Calculated properties

Compound	Symmetry	System	Theory	Remark	Result
TaMo3S4Se4	Pm	2D sheet, N = 2 layers	r2SCAN+SOC	doubtful	electron work function 5.56 eV
Sc4Au3Sn	R-3m	-	DFT-PBEsol	-	bulk modulus B 103 GPa
Ti2TaNbN4	I4/mmm	C-on-N substitution (next to 1 Nb, 1 Ta and 4 Ti), 1/20 substitution	TM	-	average DOS within approximately ±0.4 eV of the Fermi level 0.421 states/eV per atom
Cu2GeSeTe2	Cm	-	vdW-DF-cx	-	computed E_gap 0.00 eV